DFT results

We ran r²SCAN+rVV10 on amorphous Hf50Si45Ta5 oxide (remark: a learned potential made the glass; this method failed its lab check; its conductivities tend to be low) and found that its Allen-Feldman thermal conductivity (100 K) is 0.321 W/(m K), its Allen-Feldman thermal conductivity (150 K) is 0.429 W/(m K), its Allen-Feldman thermal conductivity (200 K) is 0.507 W/(m K), its Allen-Feldman thermal conductivity (250 K) is 0.565 W/(m K), its Allen-Feldman thermal conductivity (400 K) is 0.670 W/(m K) and its Allen-Feldman thermal conductivity (500 K) is 0.708 W/(m K).

We ran r²SCAN+rVV10 on hafnium aluminum silicon oxide glass (Al/(Hf+Al+Si) = 0.17, Si/(Hf+Al+Si) = 0.09) (remark: a learned potential made the glass; this method failed its lab check; its conductivities tend to be low) and found that its Allen-Feldman thermal conductivity (100 K) is 0.373 W/(m K), its Allen-Feldman thermal conductivity (150 K) is 0.530 W/(m K), its Allen-Feldman thermal conductivity (200 K) is 0.653 W/(m K), its Allen-Feldman thermal conductivity (250 K) is 0.746 W/(m K), its Allen-Feldman thermal conductivity (400 K) is 0.899 W/(m K) and its Allen-Feldman thermal conductivity (500 K) is 0.948 W/(m K).

When IGZO glass (In:Ga:Zn = 38:33:29) is calculated with r²SCAN+rVV10 (remark: a learned potential made the glass; this method failed its lab check; its conductivities tend to be low), the Allen-Feldman thermal conductivity (600 K) is 0.899 W/(m K).

We ran r²SCAN+rVV10 on amorphous Si65Y27Al8 oxynitride with 20% N (remark: a learned potential made the glass; this method failed its lab check; its conductivities tend to be low) and found that its Allen-Feldman thermal conductivity (100 K) is 0.416 W/(m K), its Allen-Feldman thermal conductivity (150 K) is 0.583 W/(m K), its Allen-Feldman thermal conductivity (200 K) is 0.702 W/(m K), its Allen-Feldman thermal conductivity (250 K) is 0.789 W/(m K), its Allen-Feldman thermal conductivity (400 K) is 0.940 W/(m K) and its Allen-Feldman thermal conductivity (500 K) is 0.994 W/(m K).

We ran r²SCAN+rVV10 on IGZO glass (Zn:In:Ga = 43:33:24) (remark: a learned potential made the glass; this method failed its lab check; its conductivities tend to be low) and found that its Allen-Feldman thermal conductivity (100 K) is 0.456 W/(m K), its Allen-Feldman thermal conductivity (150 K) is 0.590 W/(m K), its Allen-Feldman thermal conductivity (200 K) is 0.679 W/(m K), its Allen-Feldman thermal conductivity (250 K) is 0.739 W/(m K), its Allen-Feldman thermal conductivity (400 K) is 0.829 W/(m K) and its Allen-Feldman thermal conductivity (500 K) is 0.856 W/(m K).

We ran r²SCAN+rVV10 on Se-Ge-Ga glass (25 at.% Ge and 12 at.% Ga, balance Se) (remark: a learned potential made the glass; this method failed its lab check; its conductivities tend to be low) and found that its Allen-Feldman thermal conductivity (600 K) is 0.187 W/(m K).

When silicon lanthanum boron oxide glass (La/(Si+La+B) = 0.24, B/(Si+La+B) = 0.16) is calculated with r²SCAN+rVV10 (remark: a learned potential made the glass; this method failed its lab check; its conductivities tend to be low), the Allen-Feldman thermal conductivity (100 K) is 0.351 W/(m K), the Allen-Feldman thermal conductivity (150 K) is 0.464 W/(m K), the Allen-Feldman thermal conductivity (200 K) is 0.543 W/(m K), the Allen-Feldman thermal conductivity (250 K) is 0.600 W/(m K), the Allen-Feldman thermal conductivity (400 K) is 0.703 W/(m K) and the Allen-Feldman thermal conductivity (500 K) is 0.742 W/(m K).

We ran r²SCAN+rVV10 on amorphous Si56Al37Zr7 oxynitride with 6% N (remark: a learned potential made the glass; this method failed its lab check; its conductivities tend to be low) and found that its Allen-Feldman thermal conductivity (100 K) is 0.435 W/(m K), its Allen-Feldman thermal conductivity (150 K) is 0.635 W/(m K), its Allen-Feldman thermal conductivity (200 K) is 0.781 W/(m K), its Allen-Feldman thermal conductivity (250 K) is 0.889 W/(m K), its Allen-Feldman thermal conductivity (400 K) is 1.08 W/(m K) and its Allen-Feldman thermal conductivity (500 K) is 1.15 W/(m K).